With MACE-MPA-0 (machine-learned potential), we obtain for stannite Cu2ZnGeSe4 ((001) in-plane biaxial strain of +1%) a lowest optical phonon at the zone centre (negative if imaginary) of 61.47 cm⁻¹.

Calculations on NaCaLaF6 (P3, #143) ((0001) in-plane biaxial strain of -2%) with r2SCAN+SOC yield an energy relative to the unstrained cell of 4.334 meV/atom and a mean in-plane stress, positive in tension of -2.660 GPa.